First-principles data

[HSE06+D3] TiGeBr6 [R3]: calculated bandgap = 1.90 eV
[r2SCAN+rVV10] CaPt2O4 [P42/mmc]: average volume per atom = 12.9 Å^3/atom
[r2SCAN] Ta3Fe3C [Fd-3m]: ρ = 12.84 g cm⁻³, formation energy with respect to competing phases = 16 meV atom⁻¹, atomization energy per atom = 6.82 eV/atom, DOS(EF) = 0.48 per eV per atom
[PBE force theorem] Co5NiPt2 [P4/mmm], transition: Curie: Curie-Weiss temperature ΘCW from force-theorem exchange parameters = 1360 K, magnon bandwidth from the magnetic force theorem = 557 meV, Dsw (magnetic force theorem) = 674 meV Å²
[HSE06] BiBr2Sn [P21/m]: calculated bandgap = 0.67 eV
[derived from r2SCAN and from the RPA on formation and cohesion (on PBEsol's orbitals)] WC-type VN [P-6m2]: RPA formation energy minus that of the density functional = 0.20 eV/atom
[r2SCAN] magnesium fluorosilicate (MgSiF6) [I4/m]: calculated bandgap = 8.63 eV
[evGW0] anhydrite (calcium sulphate) [Cmcm]: calculated bandgap = 10.12 eV